a Ge vacancy near the interface of SiO2 on Si0.75Ge0.25(110) strained to Si, 2.9 Å into the Si0.75Ge0.25 from interface 1, at a site bonded to 1 Ge + 3 Si / hybrid DFT (HSE06) (remark: one site in one model; not converged with the cell's size; this method missed its lab check) / transition level above valence band of Si0.75Ge0.25 (0/-1) 0.49 eV / transition level below conduction band of Si0.75Ge0.25 (0/-1) 0.40 eV / transition level above valence band of amorphous SiO2 (0/-1) 4.31 eV / transition level below conduction band of amorphous SiO2 (0/-1) 3.17 eV